Calculated properties

The (10-11) face of AlB2-type B2Zr (P6/mmm) (8.6 Å thick film) was studied in GGA-PBEsol, where its density of states within about 0.2 eV of the Fermi energy equals 0.254 states/eV per atom. Within r²SCAN, a (0001) thin film of iron cobalt germanide (Fe2Co2Ge) (with a thickness of about 12 Å, orientation given in the ordered crystal's own axes) is found to have a density of states within about 0.2 eV of the Fermi energy of 0.429 states/eV per atom, a DOS spin polarization near EF of -16.42 % and a maximum atom-resolved spin moment of 3.163 Bohr magnetons. Within HISS, the (001) face of Cu-Ga-Al compound Cu7GaAl4 (P-1) (6.3 Å thick film) (remark: doubtful) is found to have a density of states within about 0.2 eV of the Fermi energy of 0.284 states/eV per atom. The (111) face of fcc Co (8.0 Å thick film) was studied in PBEsol+SOC, where its density of states within about 0.2 eV of the Fermi energy equals 0.815 states/eV per atom, its maximum atom-resolved spin moment equals 1.706 Bohr magnetons and its max. abs. orbital moment on a single atom equals 0.078 Bohr magnetons. Within r²SCAN, the (11-20) face of Ni-Cu-Al compound NiCu4Al2 (R3m) (5.3 Å thick film) is found to have a density of states within about 0.2 eV of the Fermi energy of 0.473 states/eV per atom. The (100) face of AsNpS (P4/nmm) (9.5 Å thick film) was studied in LDA, where its density of states within about 0.2 eV of the Fermi energy equals 2.122 states/eV per atom, its DOS spin polarization near EF equals 92.40 % and its maximum atom-resolved spin moment equals 3.250 Bohr magnetons. The (100) face of yttrium vanadium germanide (YVGe) (P4/nmm) (5.8 Å thick film) was studied in GGA-PBEsol, where its density of states within about 0.2 eV of the Fermi energy equals 0.960 states/eV per atom, its DOS spin polarization near EF equals -20.94 % and its maximum atom-resolved spin moment equals 0.530 Bohr magnetons. Within HISS+SOC, the (100) face of strontium palladium antimonide (SrPd2Sb) (Pnma) (7.8 Å thick film) is found to have a density of states within about 0.2 eV of the Fermi energy of 0.526 states/eV per atom.